Simulation summary

Crystal; System; Method; Remark; A_iso(¹⁷⁷Hf) [MHz]; ¹⁷⁷Hf dipolar HFC A_dip (A∥ = A_iso + 2A_dip) [MHz]
monoclinic hafnium(IV) oxide; pair made of a F dopant on an O site and a Lu dopant on a Hf site, charge -1, spin 1/2, on the O site with 3 Hf at a mean 2.08 Å, about C1 symmetry, nucleus: Hf with 7 O at 2.05 to 2.24 Å, 3.38 Å from the atom with the most spin; hybrid DFT (HSE06); "hardly checked against measurements for such a metal; the orbital term is left out, and may be large; the isotropic part lacks core polarization"; 19.0; -0.96